Crystal	Space group	Case	Method	Result
Ta2Nb2C3	R-3m, #166	superlattice with a 2 + 2 repeat	PET-OMat-S (machine-learned potential)	C44 108.8 GPa; Γ-point frequency of the computational cell's topmost phonon branch 675.9 cm^-1; ν_H 0.277; polycrystalline longitudinal elastic wave velocity v_l 6.293 km s⁻¹; polycrystalline shear wave velocity 3.496 km s⁻¹; θ_D^el 498.8 K
Ca4Cu3Ag3Ga2	R-3m, #166	superlattice with a 1 + 1 repeat	PBEsol	C33 99.44 GPa; C44 21.79 GPa; ν_H 0.321; polycrystalline longitudinal elastic wave velocity v_l 4.159 km s⁻¹; polycrystalline shear wave velocity 2.134 km s⁻¹; θ_D^el 266.0 K